{"compound": "SrMgSbCl", "space_group": "P4/nmm, #129", "method": "r2SCAN+rVV10", "magnetic moment [μB per atom]": 0.00}
{"compound": "Mg6AlO8", "space_group": "Fm-3m", "method": "r2SCAN", "remark": "the magnetic order is undecided", "magnetic moment [μB per atom]": 0.07}
{"compound": "Ba9MnSn9Ge8", "space_group": "R3m", "method": "r2SCAN", "formation energy [eV per atom]": -0.61}
{"compound": "Pa(OH)₅·H₂O", "space_group": "Cm, #8", "method": "r2SCAN+rVV10", "magnetic moment [μB per atom]": 0.00}
{"compound": "Hf₃SbN₃", "space_group": "C2/m, #12", "method": "r2SCAN", "shear modulus [GPa]": 72, "Young's modulus [GPa]": 187}
{"compound": "Tb₂Co₂I", "space_group": "P6₃/mmc, #194", "method": "r2SCAN", "shear modulus [GPa]": 31, "Young's modulus [GPa]": 80}
{"compound": "calcite-type AlBO₃", "system": "F(O) center", "method": "r2SCAN, against HSE06's band edges", "defect's donor level, below the conduction-band bottom [eV]": 1.54, "defect's acceptor level, above the valence-band top [eV]": 6.85, "depth of F's deepest level [eV]": 1.54}
{"compound": "Co₈Ga(301) surface", "space_group": "I4/mmm, #139", "method": "r2SCAN", "adsorption energy of COOH by r2SCAN [eV]": -1.29, "adsorption energy of HCOO by r2SCAN [eV]": -1.67, "adsorption energy of COOH less that of HCOO by r2SCAN [eV]": 0.38}
{"compound": "K₉BaO(CN₂)₄F", "space_group": "P2, #3", "method": "r2SCAN", "density [g/cm³]": 2.57, "energy above competing phases [meV/atom]": 35, "cohesive energy [eV/atom]": 4.36}
{"compound": "SrP₃", "space_group": "C2/m, #12", "method": "r2SCAN", "magnetic moment [μB per atom]": 0.00}
{"compound": "Nb12Al5SiC6", "space_group": "P-62m", "method": "r2SCAN", "density [g/cm³]": 6.48, "cohesive energy [eV/atom]": 6.65, "states at Fermi level [per eV per atom]": 0.367}
{"compound": "BaTaSbO₆", "space_group": "P312, #149", "method": "r2SCAN", "volume [Å³ per atom]": 15.8}
{"compound": "Nb3Ir5", "space_group": "I4/mmm", "system": "(101) surface", "method": "RPBE", "remark": "on the NbIr side of (101), C next to Ir and Nb, O to Nb", "barrier to splitting adsorbed CO in RPBE [eV]": 0.90, "transition-state energy for splitting CO in RPBE [eV]": -0.84, "energy of CO's fragments side by side in RPBE [eV]": -1.84}
{"compound": "BeGe₂₀Si₁₀N₄₀(001) surface", "space_group": "Pm, #6", "method": "r2SCAN", "surface energy [J/m²]": 1.51}
{"compound": "BaCo10As6", "space_group": "Pnma", "method": "r2SCAN", "largest atomic moment [μB]": 1.65, "magnetisation [T]": 0.00, "size of the spin polarisation at Fermi level [%]": 0.00, "lead of parallel spins over the best other order [meV per magnetic atom]": -6}
{"compound": "Ti₃O₂N₂", "space_group": "R3̄m, #166", "method": "r2SCAN", "volume [Å³ per atom]": 10.7}